Computed values

| Formula | Symmetry | Theory | Remark | Result | measured |
|---|---|---|---|---|---|
| Ti5Ga | Cmmm, no. 65 | AM05 | - | formation energy from the elements -0.2 eV per atom | - |
| Ni4MnGe3 | Im-3m, no. 229 | optB86b-vdW | not the ground state | formation energy from the elements -0.1 eV per atom | - |
| YZnIn5 | P4/mmm, no. 123 | PBEsol | - | lowest zone-center optical phonon frequency (negative if imaginary) 57.46 1/cm; phonon-limited in-plane resistivity ρab at 300 K 20.01 μΩ cm; c-axis electron-phonon resistivity at 300 K 20.32 μΩ cm; λ 0.611; mean free path of electrons at 300 K 7.094 nm | - |
| GaAl2BP4 | Pm, no. 6 | LDA | - | volume 18 A^3/atom | - |
| GaRh3 | I4/mmm, no. 139 | r2SCAN | - | phonon-limited in-plane resistivity ρab at 300 K 25.79 μΩ cm; c-axis electron-phonon resistivity at 300 K 37.83 μΩ cm; λ 0.219; mean free path of electrons at 300 K 8.377 nm | - |
| rock salt LaSe | Fm-3m, no. 225 | PET-OMAD-S (machine-learned potential) | - | polycrystalline P-wave velocity 4.085 km s⁻¹; aggregate shear-wave velocity VS 1.688 km s⁻¹; Debye temperature from elastic constants 188.9 K | Debye temperature = 231 K (NaCl type, calorimetric, from specific heat at helium temperatures) |
| KPtF6 | R-3, no. 148 | r2SCAN+D3(BJ)+SOC | doubtful: the average over energy may be far from the value at the Fermi level itself, and can even change the other way | density of states within about 0.2 eV of the Fermi energy 0.703 states/eV per atom | - |
| PtNi5Sn2 | I4/mmm | PBEsol | - | lowest zone-center optical phonon frequency (negative if imaginary) 76.89 1/cm | - |